Simulation summary

* NbW2MoSe8 (Pmm2): rev-vdW-DF2 average DOS within approximately ±0.4 eV of the Fermi level 0.314 states/eV per atom
* CoNi3Si8 (P4/mmm), substitutional Al on the Ni site (site 1 of 2), 1/12 substitution: DFT-PBE average DOS within approximately ±0.4 eV of the Fermi level 0.248 states/eV per atom